| formula | space group | system | method | remark | result |
|---|---|---|---|---|---|
| La$_2$YLuO$_6$ (lanthanum yttrium lutetium oxide) | Pm | - | DFT (PBE) | - | formation energy -3.48 eV/atom |
| SnGe | P63mc | +2.4% uniaxial strain along [0001], other dimensions held | DFT-LDA | without LO-TO splitting | highest zone-center phonon 236 cm-1 |
| ordered Mg$_{0.2}$Zn$_{0.8}$O | R3m | +3% biaxial strain in the (0001) plane | MACE-MPA-0+D3(BJ) (machine-learned potential) | - | energy relative to the unstrained cell 16.15 meV/atom; mean in-plane stress, positive in tension 6.899 GPa |
| Hf2ZrTaO8 | Pmm2 | - | revTPSS | - | computed band gap 0.00 eV |
| GeTi3O8 | R3m | +3.6% biaxial strain in the (0001) plane | PET-OMAD-S (machine-learned potential) | - | energy relative to the unstrained cell 22.33 meV/atom; mean in-plane stress, positive in tension 4.392 GPa |
| intermetallic TiTaAl$_2$ | P3m1 | +2.4% biaxial strain in the (0001) plane, other dimensions held | DFT (PBE) | - | mean distance to the nearest neighbour 2.860 Å; shortest distance from Al to its first shell of neighbours 2.834 Å; longest distance from Al to its first shell of neighbours 3.011 Å |
| PdPtGeSi | Pmn2$_1$ | on the lattice of PdNiGeSi | DFT (PBE) | - | mean distance to the nearest neighbour 2.450 Å; mean distance from the Pt site to its 10 nearest neighbours 2.648 Å |
| PdNi5GeSi5 | Pmm2 | - | LAK | doubtful: it includes the strain energy of another functional's geometry | formation energy -0.21 eV/atom |
| ZrSi$_3$O$_8$ | Fmm2 | -1.5% biaxial strain in the (100) plane | CHGNet 0.3.0 (machine-learned potential) | - | energy relative to the unstrained cell 3.440 meV/atom; mean in-plane stress, positive in tension -1.774 GPa |
| ordered Sb$_2$S$_{1.5}$Te$_{1.5}$ | Immm | at 8 GPa | DFT (PBEsol) | - | density of states within about 0.2 eV of the Fermi level 0.503 states/eV per atom |
| PbBi$_2$SnO$_6$ (lead bismuth tin oxide) | R32 | - | MACE-MPA-0 (machine-learned potential) | - | volume 17.5 Å³/atom |
| CsRbMgSe2 | P-4m2 | - | DFT (PBEsol) | - | formation energy -0.82 eV/atom |